Task: estimate the transition-state theory on ωB97M-V//r2SCAN+rVV10 result for the reaction Ru(dmbd)(CO)3 → RuC9H10O3* (in which its C bonds to the surface's O; Ru(dmbd)(CO)3 = tricarbonyl(2,3-dimethylbutadiene)ruthenium) on bare a-HfO2 (lateral cell area 1.19 nm², under 10 Pa of gas) (remark: r2SCAN+rVV10 missed its lab check on sticking probabilities; one patch of a glass that a learned potential made).
Answer: activation energy of the reaction from the adsorbed state, from the local Arrhenius slope at 250 °C 0.70 eV, log k (base 10, k in s⁻¹) for the surface reaction from the adsorbed state at 250 °C 5.0, log10 of the rate constant of the reverse reaction in s⁻¹ at 250 °C 6.0 and log10 of the gross forward rate per site in s⁻¹ at 250 °C, not corrected for the reverse reaction 2.4

Task: estimate the transition-state theory on optB88-vdW//r2SCAN+rVV10 result for the reaction C4H10O3P* → C4H9* + HO3P* at a full inhibitor layer of butylphosphonic acid (bound by BuPO3H2 → PC4H10O3* + ½ H2; 5.4 per nm²) on clean copper (111) surface (1.48 nm² supercell) (remark: r2SCAN+rVV10 missed its lab check on layers' densities and losses; a higher saddle may lie on the way; a surface atom is also pulled from its site; faster ways of decomposing weren't searched; other bonds change too; the product can fall back, so it assumes a further step that takes 1 s; the products may lie far above their lowest places; with estimated vibrations).
Answer: log10(net TOF / s⁻¹) at 150 °C, without competing reactions -28.3 and log10(net TOF / s⁻¹) at 250 °C, without competing reactions -22.9

Task: estimate the transition-state theory on optB88-vdW//r2SCAN+rVV10 result for diethylzinc adsorbed on a full inhibitor layer of butanethiol (bound by BuSH → C4H9S* + ½ H2; 5.6 per nm²) on bare TiN(100) slab (1.78 nm² supercell) (remark: not checked against measurements; its electronic state is in doubt; the reference layer relaxed to a lower form; with estimated vibrations).
Answer: common logarithm of k_des in s⁻¹ for the molecularly adsorbed species leaving intact at 150 °C 12.6

Q: What does transition-state theory on rev-vdW-DF2//r2SCAN+rVV10 give for the reaction CoCp2 → Co(C5H5)* + C5H5* (CoCp2 = bis(cyclopentadienyl)cobalt) at a full inhibitor layer of butanethiol (bound by BuSH → C4H9S* + ½ H2; 5.7 per nm²), less one molecule per cell, on clean ruthenium (0001) surface (lateral cell area 1.57 nm², under 10 Pa of gas) (remark: not checked against measurements; an upper limit; from a constrained structure, not a true saddle; the true top may be higher; with estimated vibrations)?
A: The log k (base 10, k in s⁻¹) for the surface reaction from the adsorbed state at 250 °C is -5.3.

Task: estimate the transition-state theory on optB88-vdW//r2SCAN+rVV10 result for MoCl5 adsorbed on a full inhibitor layer of octylphosphonic acid (bound by OctPO3H2 + OH* → PC8H18O3* + H2O; 4.1 per nm²) on a-SiO2 slab with 4.1 surface OH per nm² (lateral cell area 1.45 nm², under 10 Pa of gas) (remark: not checked against measurements; one patch of a glass that a learned potential made; the slab has a lower form; with estimated vibrations).
Answer: log10 of the equilibrium fractional coverage by the intact molecule at 400 °C, ignoring reactions -8.0

Task: estimate the transition-state theory on rev-vdW-DF2//r2SCAN+rVV10 result for the reaction AlMe2(OiPr) → AlMe(OiPr)* + Me* (AlMe2(OiPr) = isopropoxodimethylaluminium) at a full inhibitor layer of aniline (bound by aniline → C6H6N* + ½ H2; 2.7 per nm²) on clean tungsten (110) surface (lateral cell area 1.48 nm², under 10 Pa of gas) (remark: not checked against measurements; an unconfirmed saddle; the inhibitors move aside, over an unknown barrier; the top may be a constrained point on the way into the layer; with estimated vibrations).
Answer: log k (base 10, k in s⁻¹) for the surface reaction from the adsorbed state at 250 °C 1.8

Task: estimate the r2SCAN+rVV10 result for tetrakis(dimethylamido)hafnium adsorbed on a full inhibitor layer of 3-hexyne (bound by hexyne + H* → C6H11*; 2.7 per nm²), less one molecule per cell, on amorphous MoO3 with 4.1 OH per nm² (a model of molybdenum's native oxide) (1.46 nm² cell) (remark: not checked against measurements; one patch of a glass that a learned potential made).
Answer: adsorption energy for molecular (undissociated) adsorption, negative if favourable -1.08 eV

Task: estimate the transition-state theory on rev-vdW-DF2//r2SCAN+rVV10 result for the reaction C4H9O3P* + H* → C4H10 + O3P* at a full inhibitor layer of butylphosphonic acid (bound by BuPO3H2 → PC4H10O3* + H*; 2.8 per nm²) on wurtzite CoO(0001) with 5.7 bridging OH per nm² (a model of native cobalt oxide) (1.40 nm² supercell) (remark: r2SCAN+rVV10 missed its lab check on layers' densities and losses; a product that is written as adsorbed lies loose; other bonds change too; the loss may only thin the layer; this method nearly closes the oxide's gap).
Answer: log10(net TOF / s⁻¹) at 150 °C, without competing reactions -18.7, log10(net TOF / s⁻¹) at 250 °C, without competing reactions -12.5, log10(net TOF / s⁻¹) at 350 °C, without competing reactions -8.3 and log10(net TOF / s⁻¹) at 450 °C, without competing reactions -5.2